Relaxed structures from a DFT study of interstitial H at the prismatic ⟨a⟩ edge dislocation in Zr (P63/mmc)

They can include metastable forms and reference structures, such as a clean host or a free molecule. Learned potentials proposed many of the starting structures, and made any amorphous part.

The defect in the dipole's cell (HZr648), relaxed in PBEsol with the first 426 atoms held:
649
Lattice="42.8226 0 0 1.4974 33.2304 0 0 0 10.2462" pbc="T T T"
Zr 25.672 1.623 0.001
Zr 28.947 1.563 0.002
Zr 22.397 1.718 0.001
Zr 19.105 1.843 0.001
Zr 5.899 1.98 0.001
Zr 9.207 1.999 0
Zr 12.515 1.992 0
Zr 15.815 1.95 0.001
Zr 27.325 4.314 0.002
Zr 30.59 4.271 0.002
Zr 33.858 4.281 0.002
Zr 24.057 4.397 0.002
Zr 20.778 4.509 0.001
Zr 0.894 4.551 0.001
Zr 17.471 4.646 0.001
Zr 4.231 4.682 0.001
Zr 7.544 4.727 0
Zr 10.853 4.735 0
Zr 14.162 4.714 0.001
Zr 28.981 7.032 0.002
Zr 32.212 7.011 0.002
Zr 35.45 7.041 0.002
Zr 25.745 7.098 0.002
Zr 38.702 7.116 0.001
Zr 22.488 7.199 0.002
Zr 41.988 7.227 0.001
Zr 19.185 7.325 0.002
Zr 2.51 7.369 0
Zr 5.886 7.537 -0.001
Zr 15.815 7.493 0.002
Zr 9.193 7.571 0
Zr 12.492 7.559 0
Zr 27.467 9.833 0.002
Zr 30.615 9.784 0.002
Zr 33.768 9.786 0.002
Zr 36.917 9.84 0.002
Zr 24.33 9.92 0.002
Zr 40.05 9.937 0.001
Zr 21.213 10.041 0.002
Zr 43.151 10.082 0
Zr 18.153 10.219 0.001
Zr 3.355 10.304 0
Zr 6.324 10.525 0
Zr 15.158 10.459 0
Zr 9.267 10.57 -0.001
Zr 12.204 10.558 0.001
Zr 29.077 12.608 0.002
Zr 32.178 12.577 0.002
Zr 35.278 12.61 0.002
Zr 25.98 12.685 0.002
Zr 38.373 12.695 0.002
Zr 22.896 12.801 0.002
Zr 41.447 12.831 0.001
Zr 1.659 13.036 0
Zr 19.847 12.976 0.001
Zr 4.687 13.236 0
Zr 16.818 13.181 0.001
Zr 7.727 13.33 0
Zr 10.751 13.344 0
Zr 13.777 13.309 0.001
Zr 30.638 15.406 0.002
Zr 27.572 15.465 0.002
Zr 24.507 15.57 0.001
Zr 21.46 15.733 0.001
Zr 18.414 15.911 0.001
Zr 15.351 16.044 0
Zr 6.154 16.076 0
Zr 9.221 16.135 0
Zr 12.281 16.124 0
Zr 26.093 18.335 0.001
Zr 29.136 18.255 0.001
Zr 23.054 18.491 0.001
Zr 19.999 18.65 0.001
Zr 16.923 18.771 0
Zr 10.747 18.906 0
Zr 13.839 18.861 0
Zr 27.659 21.09 0.001
Zr 24.653 21.218 0.001
Zr 21.606 21.376 0
Zr 18.519 21.497 0
Zr 12.302 21.647 0
Zr 15.416 21.59 0
Zr 26.25 23.966 0.001
Zr 23.232 24.093 0
Zr 20.145 24.205 0
Zr 17.028 24.303 0
Zr 10.735 24.395 0
Zr 13.888 24.37 0
Zr 25.383 26.79 0
Zr 22.065 26.892 0
Zr 18.805 26.991 0
Zr 12.341 27.111 0
Zr 15.57 27.069 0
Zr 27.112 29.431 0.001
Zr 23.828 29.511 0.001
Zr 20.538 29.638 0
Zr 17.263 29.738 0
Zr 10.717 29.817 0
Zr 13.992 29.8 0
Zr 28.782 32.109 0.001
Zr 25.501 32.178 0.001
Zr 22.217 32.285 0.001
Zr 18.929 32.405 0.001
Zr 9.064 32.509 0
Zr 12.359 32.514 0
Zr 15.648 32.483 0.001
Zr 27.29 0.741 2.563
Zr 24.01 0.812 2.562
Zr 20.722 0.927 2.562
Zr 17.437 1.04 2.562
Zr 7.548 1.144 2.562
Zr 10.858 1.146 2.562
Zr 14.158 1.115 2.562
Zr 28.945 3.427 2.563
Zr 32.221 3.416 2.563
Zr 25.674 3.481 2.563
Zr 22.4 3.577 2.563
Zr 19.111 3.702 2.562
Zr 2.565 3.772 2.562
Zr 5.868 3.815 2.562
Zr 9.192 3.811 2.562
Zr 12.52 3.81 2.562
Zr 15.829 3.793 2.562
Zr 30.59 6.118 2.563
Zr 33.822 6.127 2.563
Zr 24.126 6.227 2.563
Zr 27.36 6.154 2.563
Zr 37.06 6.177 2.563
Zr 20.871 6.325 2.563
Zr 40.314 6.259 2.563
Zr 0.78 6.364 2.562
Zr 4.149 6.444 2.561
Zr 7.514 6.436 2.561
Zr 10.855 6.436 2.562
Zr 14.204 6.439 2.563
Zr 17.565 6.43 2.563
Zr 32.183 8.837 2.564
Zr 25.886 8.916 2.563
Zr 29.029 8.854 2.564
Zr 35.339 8.866 2.564
Zr 38.481 8.937 2.563
Zr 22.765 9.011 2.563
Zr 41.598 9.038 2.562
Zr 19.672 9.122 2.563
Zr 1.852 9.156 2.561
Zr 7.788 9.242 2.561
Zr 10.742 9.245 2.56
Zr 13.693 9.245 2.559
Zr 4.849 9.253 2.56
Zr 16.643 9.253 2.563
Zr 27.494 11.63 2.563
Zr 30.61 11.58 2.564
Zr 33.733 11.583 2.563
Zr 36.851 11.641 2.563
Zr 24.39 11.719 2.563
Zr 39.957 11.738 2.563
Zr 21.299 11.835 2.563
Zr 43.042 11.869 2.562
Zr 3.256 12.031 2.561
Zr 18.245 11.991 2.562
Zr 6.252 12.135 2.561
Zr 9.245 12.12 2.561
Zr 12.247 12.128 2.562
Zr 15.234 12.129 2.562
Zr 32.161 14.324 2.564
Zr 25.983 14.445 2.563
Zr 29.068 14.361 2.563
Zr 35.254 14.362 2.564
Zr 22.905 14.56 2.562
Zr 19.847 14.716 2.562
Zr 4.686 14.91 2.562
Zr 16.806 14.877 2.562
Zr 7.721 14.977 2.562
Zr 10.741 14.984 2.562
Zr 13.764 14.97 2.562
Zr 30.622 17.101 2.563
Zr 27.554 17.172 2.563
Zr 24.488 17.296 2.563
Zr 21.44 17.472 2.562
Zr 18.396 17.64 2.562
Zr 9.209 17.829 2.561
Zr 12.265 17.821 2.561
Zr 15.333 17.754 2.562
Zr 29.122 19.912 2.563
Zr 26.08 20.024 2.562
Zr 23.052 20.226 2.562
Zr 20.008 20.408 2.561
Zr 16.929 20.532 2.562
Zr 13.832 20.615 2.561
Zr 10.731 20.654 2.562
Zr 27.732 22.744 2.562
Zr 24.744 22.982 2.562
Zr 21.695 23.168 2.561
Zr 18.584 23.295 2.561
Zr 12.303 23.443 2.561
Zr 15.45 23.387 2.561
Zr 27.134 25.717 2.561
Zr 23.76 25.888 2.561
Zr 20.449 26.014 2.561
Zr 17.187 26.119 2.561
Zr 10.718 26.221 2.562
Zr 13.95 26.192 2.561
Zr 25.473 28.568 2.562
Zr 22.161 28.705 2.562
Zr 18.88 28.819 2.561
Zr 15.611 28.906 2.561
Zr 12.346 28.957 2.561
Zr 27.125 31.271 2.563
Zr 23.836 31.37 2.562
Zr 20.542 31.496 2.562
Zr 17.265 31.596 2.562
Zr 10.708 31.683 2.562
Zr 13.991 31.662 2.562
Zr 25.672 1.623 5.125
Zr 28.947 1.563 5.125
Zr 22.397 1.718 5.124
Zr 19.105 1.843 5.124
Zr 5.899 1.98 5.124
Zr 9.207 1.999 5.123
Zr 12.515 1.992 5.123
Zr 15.815 1.95 5.124
Zr 27.325 4.314 5.125
Zr 30.59 4.271 5.125
Zr 33.857 4.28 5.125
Zr 24.057 4.397 5.125
Zr 20.778 4.509 5.124
Zr 0.894 4.551 5.124
Zr 17.471 4.646 5.124
Zr 4.231 4.682 5.124
Zr 7.544 4.728 5.123
Zr 10.853 4.735 5.123
Zr 14.162 4.714 5.124
Zr 28.981 7.032 5.125
Zr 32.212 7.011 5.125
Zr 35.45 7.041 5.125
Zr 25.745 7.098 5.125
Zr 38.702 7.116 5.125
Zr 22.489 7.199 5.125
Zr 41.988 7.227 5.124
Zr 19.185 7.325 5.125
Zr 2.51 7.369 5.123
Zr 5.886 7.537 5.122
Zr 15.815 7.493 5.125
Zr 9.193 7.571 5.123
Zr 12.492 7.559 5.123
Zr 27.467 9.833 5.125
Zr 30.615 9.784 5.125
Zr 33.768 9.786 5.125
Zr 36.917 9.84 5.125
Zr 24.33 9.92 5.125
Zr 40.05 9.937 5.124
Zr 21.213 10.041 5.125
Zr 43.151 10.082 5.123
Zr 18.153 10.219 5.124
Zr 3.355 10.304 5.123
Zr 6.324 10.525 5.123
Zr 15.158 10.459 5.123
Zr 9.267 10.57 5.123
Zr 12.204 10.558 5.124
Zr 29.077 12.608 5.125
Zr 32.178 12.577 5.125
Zr 35.278 12.609 5.125
Zr 25.98 12.685 5.125
Zr 38.373 12.694 5.125
Zr 22.896 12.801 5.125
Zr 41.447 12.831 5.124
Zr 1.659 13.036 5.123
Zr 19.847 12.975 5.125
Zr 4.687 13.236 5.123
Zr 16.818 13.181 5.124
Zr 7.727 13.33 5.123
Zr 10.75 13.344 5.123
Zr 13.776 13.309 5.124
Zr 30.638 15.406 5.125
Zr 27.572 15.465 5.125
Zr 24.507 15.57 5.124
Zr 21.46 15.733 5.124
Zr 18.414 15.911 5.124
Zr 15.351 16.044 5.124
Zr 6.154 16.076 5.123
Zr 9.221 16.135 5.123
Zr 12.281 16.124 5.123
Zr 26.093 18.335 5.124
Zr 29.136 18.255 5.125
Zr 23.054 18.491 5.124
Zr 19.999 18.65 5.124
Zr 16.923 18.771 5.124
Zr 10.747 18.906 5.123
Zr 13.839 18.861 5.123
Zr 27.658 21.09 5.124
Zr 24.653 21.218 5.124
Zr 21.606 21.376 5.123
Zr 18.519 21.497 5.123
Zr 12.302 21.647 5.123
Zr 15.416 21.59 5.123
Zr 26.25 23.966 5.124
Zr 23.232 24.093 5.123
Zr 20.145 24.205 5.123
Zr 17.028 24.303 5.123
Zr 10.735 24.395 5.123
Zr 13.888 24.37 5.123
Zr 25.383 26.79 5.123
Zr 22.065 26.892 5.123
Zr 18.805 26.991 5.123
Zr 12.341 27.111 5.123
Zr 15.57 27.069 5.123
Zr 27.111 29.431 5.124
Zr 23.828 29.511 5.124
Zr 20.538 29.638 5.123
Zr 17.263 29.738 5.123
Zr 10.717 29.817 5.123
Zr 13.992 29.8 5.123
Zr 28.782 32.109 5.125
Zr 25.501 32.178 5.124
Zr 22.217 32.285 5.124
Zr 18.929 32.405 5.124
Zr 9.064 32.509 5.124
Zr 12.359 32.514 5.123
Zr 15.648 32.483 5.124
Zr 27.29 0.741 7.686
Zr 24.01 0.812 7.685
Zr 20.722 0.927 7.685
Zr 17.437 1.04 7.685
Zr 7.547 1.144 7.685
Zr 10.857 1.146 7.685
Zr 14.158 1.115 7.685
Zr 28.945 3.427 7.686
Zr 32.221 3.416 7.686
Zr 25.674 3.481 7.686
Zr 22.4 3.577 7.686
Zr 19.111 3.702 7.685
Zr 2.565 3.772 7.686
Zr 5.868 3.815 7.685
Zr 9.192 3.811 7.685
Zr 12.52 3.81 7.685
Zr 15.829 3.793 7.685
Zr 30.59 6.118 7.686
Zr 33.822 6.127 7.686
Zr 24.126 6.227 7.686
Zr 27.36 6.154 7.686
Zr 37.06 6.177 7.686
Zr 20.871 6.325 7.686
Zr 40.314 6.259 7.686
Zr 0.78 6.364 7.685
Zr 4.149 6.444 7.684
Zr 7.513 6.436 7.684
Zr 10.855 6.436 7.685
Zr 14.203 6.439 7.686
Zr 17.565 6.43 7.686
Zr 32.183 8.837 7.687
Zr 25.886 8.916 7.686
Zr 29.029 8.854 7.687
Zr 35.339 8.866 7.687
Zr 38.481 8.937 7.686
Zr 22.765 9.011 7.686
Zr 41.598 9.038 7.685
Zr 19.672 9.122 7.686
Zr 1.852 9.156 7.684
Zr 7.788 9.242 7.684
Zr 10.742 9.245 7.683
Zr 13.693 9.245 7.682
Zr 4.849 9.253 7.683
Zr 16.643 9.253 7.686
Zr 27.495 11.63 7.686
Zr 30.61 11.58 7.687
Zr 33.733 11.583 7.687
Zr 36.851 11.641 7.686
Zr 24.39 11.719 7.686
Zr 39.957 11.738 7.686
Zr 21.299 11.835 7.686
Zr 43.042 11.869 7.685
Zr 3.256 12.031 7.684
Zr 18.245 11.991 7.685
Zr 6.252 12.135 7.684
Zr 9.245 12.12 7.684
Zr 12.247 12.129 7.685
Zr 15.234 12.129 7.685
Zr 32.161 14.324 7.687
Zr 25.983 14.445 7.686
Zr 29.068 14.36 7.687
Zr 35.254 14.362 7.687
Zr 22.905 14.56 7.686
Zr 19.847 14.716 7.685
Zr 4.686 14.91 7.685
Zr 16.806 14.877 7.685
Zr 7.721 14.977 7.685
Zr 10.741 14.984 7.685
Zr 13.764 14.969 7.685
Zr 30.622 17.101 7.686
Zr 27.554 17.172 7.686
Zr 24.488 17.296 7.686
Zr 21.44 17.472 7.685
Zr 18.396 17.64 7.685
Zr 9.209 17.829 7.684
Zr 12.265 17.821 7.684
Zr 15.333 17.754 7.685
Zr 29.122 19.912 7.686
Zr 26.08 20.024 7.685
Zr 23.052 20.226 7.685
Zr 20.008 20.408 7.684
Zr 16.929 20.532 7.684
Zr 13.832 20.615 7.684
Zr 10.731 20.654 7.685
Zr 27.732 22.744 7.686
Zr 24.745 22.982 7.685
Zr 21.695 23.168 7.684
Zr 18.584 23.295 7.684
Zr 12.303 23.443 7.684
Zr 15.45 23.387 7.684
Zr 27.134 25.717 7.684
Zr 23.76 25.888 7.684
Zr 20.449 26.014 7.684
Zr 17.187 26.119 7.684
Zr 10.719 26.221 7.684
Zr 13.95 26.192 7.684
Zr 25.473 28.568 7.685
Zr 22.161 28.705 7.685
Zr 18.88 28.819 7.685
Zr 15.611 28.906 7.684
Zr 12.346 28.957 7.685
Zr 27.125 31.271 7.686
Zr 23.836 31.37 7.685
Zr 20.542 31.496 7.685
Zr 17.265 31.596 7.685
Zr 10.708 31.683 7.685
Zr 13.991 31.662 7.685
Zr 32.229 1.554 0.002
Zr 35.515 1.583 0.002
Zr 38.796 1.655 0.002
Zr 42.095 1.769 0.001
Zr 2.597 1.909 0.001
Zr 37.131 4.335 0.002
Zr 40.412 4.426 0.001
Zr 33.694 15.406 0.002
Zr 36.757 15.468 0.003
Zr 39.817 15.584 0.002
Zr 42.861 15.768 0.001
Zr 3.087 15.951 0.001
Zr 32.157 18.249 0.001
Zr 35.178 18.26 0.002
Zr 38.217 18.342 0.001
Zr 41.25 18.499 0.002
Zr 1.491 18.669 0
Zr 4.568 18.795 -0.001
Zr 30.648 21.104 0.002
Zr 33.651 21.11 0.001
Zr 36.642 21.102 0.003
Zr 39.654 21.229 0.002
Zr 42.696 21.358 0.006
Zr 6.062 21.605 0
Zr 9.181 21.654 0
Zr 29.195 23.985 0.002
Zr 32.15 23.985 0.002
Zr 35.106 23.991 0.004
Zr 28.738 26.794 0
Zr 32.078 26.799 0.003
Zr 35.411 26.802 0.004
Zr 2.64 26.987 0.003
Zr 5.876 27.067 0.001
Zr 9.111 27.11 0
Zr 30.419 29.424 0.002
Zr 33.739 29.427 0.003
Zr 37.049 29.43 0.004
Zr 43.716 29.639 0
Zr 4.169 29.726 0
Zr 7.443 29.791 0
Zr 32.081 32.089 0.002
Zr 35.387 32.101 0.002
Zr 41.983 32.231 -0.001
Zr 2.483 32.379 0
Zr 5.775 32.466 0.001
H 40.555 25.958 0.593
Zr 30.581 0.718 2.563
Zr 33.873 0.733 2.563
Zr 37.167 0.777 2.562
Zr 40.464 0.882 2.563
Zr 0.96 1.023 2.562
Zr 4.25 1.103 2.563
Zr 35.498 3.45 2.562
Zr 38.777 3.522 2.563
Zr 42.072 3.641 2.563
Zr 38.341 14.45 2.564
Zr 41.42 14.578 2.563
Zr 1.65 14.748 2.562
Zr 33.683 17.101 2.563
Zr 36.751 17.171 2.563
Zr 39.818 17.297 2.564
Zr 42.865 17.487 2.563
Zr 3.088 17.662 2.562
Zr 6.15 17.776 2.561
Zr 32.149 19.888 2.564
Zr 35.175 19.909 2.564
Zr 38.217 20.017 2.563
Zr 41.242 20.212 2.57
Zr 1.467 20.415 2.566
Zr 4.541 20.551 2.56
Zr 7.634 20.632 2.561
Zr 30.687 22.67 2.564
Zr 33.628 22.663 2.562
Zr 36.575 22.721 2.57
Zr 39.558 22.95 2.568
Zr 42.588 23.146 2.559
Zr 2.872 23.306 2.555
Zr 6.004 23.404 2.56
Zr 9.152 23.45 2.561
Zr 30.44 25.668 2.562
Zr 33.73 25.661 2.564
Zr 37.031 25.71 2.558
Zr 40.391 25.907 2.638
Zr 43.768 26.009 2.559
Zr 4.232 26.127 2.564
Zr 7.483 26.2 2.562
Zr 28.779 28.512 2.563
Zr 32.083 28.497 2.565
Zr 35.38 28.512 2.568
Zr 38.677 28.569 2.561
Zr 42.068 28.707 2.562
Zr 2.527 28.817 2.565
Zr 5.804 28.908 2.562
Zr 9.078 28.957 2.562
Zr 30.425 31.238 2.563
Zr 33.73 31.237 2.564
Zr 37.033 31.268 2.561
Zr 40.346 31.34 2.56
Zr 43.674 31.489 2.563
Zr 4.14 31.587 2.562
Zr 7.423 31.657 2.562
Zr 32.227 1.554 5.125
Zr 35.514 1.584 5.124
Zr 38.794 1.653 5.125
Zr 42.094 1.766 5.124
Zr 2.595 1.907 5.124
Zr 37.13 4.335 5.125
Zr 40.412 4.426 5.124
Zr 33.693 15.407 5.125
Zr 36.757 15.468 5.125
Zr 39.818 15.585 5.125
Zr 42.861 15.769 5.125
Zr 3.086 15.951 5.125
Zr 32.158 18.249 5.125
Zr 35.178 18.26 5.125
Zr 38.216 18.341 5.125
Zr 41.252 18.504 5.13
Zr 1.488 18.671 5.124
Zr 4.567 18.796 5.122
Zr 7.655 18.881 5.122
Zr 30.649 21.106 5.125
Zr 33.656 21.116 5.124
Zr 36.648 21.102 5.124
Zr 39.645 21.221 5.13
Zr 42.692 21.378 5.125
Zr 2.958 21.51 5.12
Zr 6.064 21.604 5.123
Zr 9.181 21.654 5.123
Zr 29.196 23.985 5.126
Zr 32.154 23.987 5.126
Zr 35.113 23.999 5.125
Zr 38.065 23.998 5.109
Zr 41.072 24.084 5.122
Zr 1.32 24.199 5.115
Zr 4.438 24.309 5.12
Zr 7.582 24.375 5.122
Zr 28.737 26.794 5.123
Zr 32.071 26.799 5.125
Zr 35.393 26.801 5.126
Zr 38.713 26.82 5.134
Zr 42.177 26.895 5.115
Zr 2.625 26.984 5.122
Zr 5.871 27.067 5.122
Zr 9.11 27.11 5.124
Zr 30.418 29.425 5.125
Zr 33.738 29.429 5.13
Zr 37.046 29.441 5.128
Zr 40.363 29.449 5.115
Zr 43.694 29.619 5.124
Zr 4.155 29.721 5.127
Zr 7.439 29.791 5.123
Zr 32.08 32.09 5.125
Zr 35.384 32.103 5.124
Zr 38.681 32.134 5.122
Zr 41.978 32.223 5.121
Zr 2.478 32.372 5.123
Zr 5.772 32.462 5.124
Zr 40.434 25.906 7.619
Zr 30.581 0.718 7.687
Zr 33.874 0.732 7.686
Zr 37.165 0.779 7.686
Zr 40.464 0.884 7.684
Zr 0.96 1.023 7.685
Zr 4.251 1.104 7.685
Zr 35.498 3.45 7.686
Zr 38.777 3.523 7.686
Zr 42.073 3.641 7.685
Zr 38.341 14.451 7.687
Zr 41.419 14.578 7.686
Zr 1.649 14.749 7.686
Zr 33.683 17.101 7.687
Zr 36.751 17.171 7.687
Zr 39.818 17.3 7.686
Zr 42.866 17.49 7.687
Zr 3.088 17.665 7.685
Zr 6.149 17.776 7.684
Zr 32.149 19.888 7.686
Zr 35.175 19.908 7.687
Zr 38.217 20.019 7.69
Zr 41.242 20.227 7.693
Zr 1.464 20.422 7.685
Zr 4.541 20.551 7.684
Zr 7.634 20.631 7.685
Zr 30.688 22.67 7.687
Zr 33.629 22.664 7.685
Zr 36.575 22.716 7.679
Zr 39.544 22.972 7.682
Zr 42.59 23.157 7.688
Zr 2.873 23.307 7.679
Zr 6.005 23.405 7.683
Zr 9.152 23.45 7.684
Zr 30.44 25.669 7.687
Zr 33.731 25.662 7.689
Zr 37.031 25.696 7.687
Zr 43.781 26.011 7.672
Zr 4.233 26.13 7.683
Zr 7.483 26.2 7.684
Zr 28.779 28.512 7.686
Zr 32.085 28.495 7.688
Zr 35.393 28.506 7.692
Zr 38.697 28.581 7.689
Zr 42.059 28.717 7.678
Zr 2.518 28.814 7.691
Zr 5.805 28.908 7.684
Zr 9.079 28.957 7.684
Zr 30.427 31.237 7.687
Zr 33.734 31.237 7.688
Zr 37.032 31.267 7.689
Zr 40.346 31.345 7.677
Zr 43.673 31.492 7.683
Zr 4.138 31.588 7.685
Zr 7.423 31.656 7.685
Zr 7.655 18.88 10.245
Zr 2.957 21.508 10.244
Zr 38.029 23.975 10.244
Zr 41.056 24.103 10.227
Zr 1.32 24.203 10.237
Zr 4.439 24.311 10.244
Zr 7.582 24.375 10.245
Zr 38.78 26.792 10.216
Zr 42.22 26.905 10.213
Zr 40.383 29.475 10.242
Zr 38.69 32.132 10.245

The defect in the perfect supercell (HZr256), relaxed in PBEsol with the first 38 atoms held:
257
Lattice="25.4644 0 0 12.7322 22.0528 0 0 0 10.2462" pbc="T T T"
Zr 15.915 1.838 0
Zr 15.915 7.351 0
Zr 14.324 10.108 0
Zr 17.507 10.108 0
Zr 9.549 12.864 0
Zr 22.281 12.864 0
Zr 27.056 15.621 0
Zr 30.239 15.621 0
Zr 28.648 18.377 0
Zr 15.915 3.676 2.562
Zr 15.915 9.189 2.562
Zr 11.141 11.945 2.562
Zr 20.69 11.945 2.562
Zr 25.464 14.702 2.562
Zr 28.648 14.702 2.562
Zr 31.831 14.702 2.562
Zr 27.056 17.459 2.562
Zr 30.239 17.459 2.562
Zr 28.648 20.215 2.562
Zr 15.915 1.838 5.123
Zr 15.915 7.351 5.123
Zr 14.324 10.108 5.123
Zr 17.507 10.108 5.123
Zr 9.549 12.864 5.123
Zr 22.281 12.864 5.123
Zr 27.056 15.621 5.123
Zr 30.239 15.621 5.123
Zr 28.648 18.377 5.123
Zr 15.915 3.676 7.685
Zr 15.915 9.189 7.685
Zr 11.141 11.945 7.685
Zr 20.69 11.945 7.685
Zr 25.464 14.702 7.685
Zr 28.648 14.702 7.685
Zr 31.831 14.702 7.685
Zr 27.056 17.459 7.685
Zr 30.239 17.459 7.685
Zr 28.648 20.215 7.685
Zr 6.373 1.829 0.003
Zr 12.736 1.838 0
Zr 19.096 1.839 0
Zr 25.459 1.83 0.002
Zr 4.77 4.605 0.003
Zr 7.958 4.595 0.005
Zr 11.142 4.595 0
Zr 14.325 4.596 0
Zr 17.508 4.596 0
Zr 20.69 4.595 0.001
Zr 23.875 4.595 0.005
Zr 27.063 4.606 0.003
Zr 6.369 7.355 -0.001
Zr 9.55 7.352 0
Zr 12.732 7.351 0
Zr 19.099 7.352 0
Zr 22.283 7.352 0.001
Zr 25.462 7.355 -0.001
Zr 7.96 10.111 0
Zr 11.142 10.108 0
Zr 20.69 10.108 0.001
Zr 23.872 10.111 0.001
Zr 27.057 10.109 0
Zr 30.24 10.11 0
Zr 12.733 12.865 0
Zr 15.916 12.865 0
Zr 19.099 12.864 0.001
Zr 25.464 12.865 0
Zr 28.648 12.865 0
Zr 31.832 12.865 0
Zr 11.14 15.618 0
Zr 14.324 15.621 0.001
Zr 17.509 15.621 0.001
Zr 20.692 15.618 0.001
Zr 23.873 15.621 0
Zr 33.423 15.622 0
Zr 15.917 18.378 0.005
Zr 22.283 18.378 0
Zr 25.465 18.378 0
Zr 31.831 18.378 0
Zr 35.014 18.378 0
Zr 14.314 21.134 0.001
Zr 17.52 21.134 0.003
Zr 23.875 21.134 0
Zr 27.058 21.134 0
Zr 30.24 21.135 0
Zr 33.423 21.134 0
H 3.182 1.837 1.957
Zr 1.544 0.892 2.604
Zr 4.819 0.891 2.607
Zr 7.979 0.915 2.56
Zr 11.147 0.919 2.561
Zr 14.325 0.919 2.562
Zr 17.503 0.919 2.561
Zr 20.681 0.92 2.561
Zr 23.849 0.915 2.56
Zr 3.181 3.728 2.607
Zr 6.368 3.677 2.57
Zr 9.549 3.675 2.563
Zr 12.733 3.676 2.562
Zr 19.096 3.676 2.562
Zr 22.279 3.675 2.564
Zr 25.459 3.678 2.57
Zr 7.957 6.433 2.564
Zr 11.139 6.431 2.562
Zr 14.323 6.432 2.562
Zr 17.506 6.432 2.562
Zr 20.689 6.432 2.562
Zr 23.871 6.433 2.564
Zr 4.782 6.453 2.56
Zr 27.046 6.454 2.56
Zr 6.369 9.194 2.561
Zr 9.55 9.189 2.562
Zr 12.732 9.188 2.562
Zr 19.097 9.189 2.562
Zr 22.279 9.189 2.563
Zr 25.459 9.195 2.561
Zr 28.646 9.199 2.562
Zr 7.958 11.946 2.562
Zr 14.323 11.944 2.562
Zr 17.506 11.945 2.562
Zr 23.871 11.947 2.562
Zr 27.054 11.949 2.562
Zr 30.24 11.948 2.562
Zr 9.548 14.699 2.561
Zr 12.732 14.7 2.562
Zr 15.915 14.702 2.562
Zr 19.098 14.7 2.563
Zr 22.282 14.699 2.561
Zr 11.137 17.451 2.561
Zr 14.323 17.457 2.564
Zr 17.507 17.456 2.564
Zr 20.692 17.45 2.561
Zr 23.874 17.455 2.562
Zr 33.42 17.456 2.562
Zr 12.717 20.196 2.56
Zr 15.915 20.209 2.57
Zr 19.113 20.196 2.56
Zr 22.29 20.209 2.562
Zr 25.467 20.214 2.562
Zr 31.828 20.215 2.562
Zr 35.005 20.21 2.561
Zr 6.382 1.845 5.133
Zr 9.557 1.838 5.123
Zr 12.735 1.839 5.123
Zr 19.096 1.839 5.124
Zr 22.276 1.839 5.124
Zr 25.451 1.845 5.131
Zr 4.789 4.606 5.133
Zr 7.961 4.596 5.13
Zr 11.143 4.595 5.124
Zr 14.325 4.596 5.124
Zr 17.507 4.596 5.124
Zr 20.689 4.596 5.125
Zr 23.871 4.597 5.13
Zr 27.043 4.606 5.133
Zr 28.649 7.345 5.114
Zr 6.37 7.357 5.124
Zr 9.551 7.353 5.124
Zr 12.733 7.352 5.123
Zr 19.098 7.352 5.123
Zr 22.281 7.353 5.125
Zr 25.462 7.358 5.124
Zr 7.96 10.11 5.124
Zr 11.142 10.109 5.124
Zr 20.689 10.109 5.124
Zr 23.872 10.11 5.124
Zr 27.056 10.107 5.123
Zr 30.241 10.107 5.123
Zr 12.733 12.864 5.124
Zr 15.916 12.864 5.123
Zr 19.099 12.863 5.124
Zr 25.465 12.865 5.123
Zr 28.648 12.864 5.123
Zr 31.831 12.865 5.123
Zr 11.14 15.619 5.124
Zr 14.325 15.62 5.125
Zr 17.508 15.62 5.125
Zr 20.692 15.619 5.124
Zr 23.874 15.621 5.123
Zr 33.423 15.622 5.123
Zr 12.73 18.372 5.124
Zr 15.916 18.375 5.13
Zr 19.103 18.372 5.124
Zr 22.281 18.378 5.123
Zr 25.464 18.378 5.123
Zr 31.832 18.379 5.123
Zr 35.016 18.378 5.123
Zr 14.323 21.118 5.131
Zr 17.511 21.118 5.133
Zr 20.686 21.138 5.113
Zr 23.874 21.136 5.123
Zr 27.058 21.134 5.123
Zr 30.24 21.134 5.123
Zr 33.424 21.136 5.123
Zr 36.612 21.138 5.113
Zr 3.185 1.838 5.167
Zr 1.57 0.907 7.683
Zr 4.794 0.906 7.684
Zr 7.966 0.918 7.684
Zr 11.143 0.918 7.686
Zr 14.324 0.919 7.684
Zr 17.504 0.919 7.684
Zr 20.686 0.918 7.686
Zr 23.863 0.918 7.684
Zr 3.182 3.698 7.683
Zr 6.358 3.671 7.696
Zr 9.547 3.674 7.687
Zr 12.732 3.675 7.685
Zr 19.098 3.675 7.685
Zr 22.282 3.674 7.688
Zr 25.47 3.671 7.697
Zr 4.777 6.44 7.684
Zr 7.955 6.431 7.687
Zr 11.139 6.431 7.684
Zr 14.322 6.432 7.685
Zr 17.506 6.432 7.685
Zr 20.689 6.431 7.685
Zr 23.874 6.431 7.688
Zr 27.051 6.441 7.684
Zr 6.367 9.191 7.687
Zr 9.548 9.188 7.685
Zr 12.731 9.188 7.685
Zr 19.098 9.189 7.685
Zr 22.281 9.188 7.686
Zr 25.462 9.192 7.687
Zr 28.646 9.19 7.681
Zr 7.958 11.945 7.684
Zr 14.323 11.945 7.685
Zr 17.506 11.945 7.685
Zr 23.871 11.947 7.684
Zr 27.055 11.946 7.684
Zr 30.238 11.946 7.685
Zr 9.548 14.7 7.684
Zr 12.732 14.702 7.685
Zr 15.915 14.702 7.685
Zr 19.098 14.701 7.685
Zr 22.282 14.7 7.684
Zr 11.138 17.455 7.687
Zr 14.323 17.46 7.688
Zr 17.506 17.46 7.688
Zr 20.691 17.454 7.687
Zr 23.873 17.458 7.684
Zr 33.421 17.458 7.684
Zr 12.727 20.206 7.684
Zr 15.914 20.222 7.696
Zr 19.104 20.206 7.684
Zr 22.282 20.214 7.681
Zr 25.465 20.214 7.685
Zr 31.83 20.215 7.684
Zr 35.013 20.214 7.68
Zr 3.185 1.84 10.181
Zr 9.555 1.839 10.245
Zr 22.278 1.839 10.245
Zr 28.648 7.36 10.243
Zr 12.732 18.374 10.245
Zr 19.101 18.374 10.245
Zr 20.698 21.131 10.242
Zr 36.601 21.131 10.241
